Calculated properties

When a defect pair of S at the As position and Ga on the As site in GaAs (charge 0, spin 1/2, about C1 symmetry) is calculated with DFT-HSE06 (remark: sensitive to the k-mesh), the net spin on all the As atoms is 0.38 electrons, the net spin on all the Ga atoms is 0.62 electrons and the net spin on all the S atoms is 0.00 electrons.